Simulation summary

According to r2SCAN, a sheet of SnO (+4.8% uniaxial strain along a shortest lattice vector) (remark: doubtful) has a CBM effective mass of 1.04 m_e.
At the r2SCAN level, AgCoO2 (R-3m) (-0.75% uniaxial strain along [0001]) shows a strain energy per atom of 0.749 meV per atom and a uniaxial stress (+ tensile, − compressive) of -2.922 GPa.
According to PET-MAD-S 1.6 (machine-learned potential), Zr4GeSb7 (Pm, No. 6) (biaxially strained by -0.8% in the (001) plane) has a strain energy per atom of 1.509 meV per atom and a mean biaxial stress (tension positive) of -1.308 GPa.
According to PBE, HfMnW (Imma, No. 74) has a crystal density of 14.13 g/cm³, a nearest-neighbor distance averaged over all atoms of 2.703 Å, a lattice parameter along the a axis of 5.227 Å, a b-axis lattice constant of 5.247 Å, a c of 7.153 Å and a Mn-site bond length averaged over the 6 nearest neighbours of 2.587 Å.
At the r2SCANh level, Pb2ZrTiO6 (P4mm) (P4mm order with 33% unlike pairs) shows a calculated electronic band gap of 2.96 eV.
At the PBE level, CuGaTi2Se6 (P4/mmm, No. 123) (remark: doubtful) shows a DOS at the Fermi level of 0.404 states/eV per atom.
According to PBE+D3(BJ), InGa5Al2S8 (P3m1, No. 156) (remark: doubtful) has a CBM effective mass of 0.78 m_e.
At the PET-OMAD-S (machine-learned potential) level, Sc2Ga2AlN5 (I-4m2, No. 119) shows a modulus of rigidity (Hill average) of 65.54 GPa, an E_Hill of 173.6 GPa, an elastic stiffness coefficient c11 of 293.6 GPa, an elastic stiffness coefficient c12 of 69.05 GPa, an elastic stiffness coefficient c13 of 132.1 GPa and an elastic stiffness coefficient c33 of 231.5 GPa.
At the PET-OMat-S (machine-learned potential) level, an isolated sheet of HfTaSe2Te2 shows a formation energy per atom of -0.80 eV per atom.
According to PBE, Tl2ZnTiS4 (C2/m) has a formation energy per atom of -0.73 eV per atom.
According to AM05, rutile HfO2 has a calculated electronic band gap of 3.83 eV. As measured, HfO2 (phase not stated) has a band gap of 5.8 eV.
According to MACE-MPA-0 (machine-learned potential), BaPbO3 (Imma, No. 74) (initial space group C2/m) has a formation energy per atom of -1.85 eV per atom.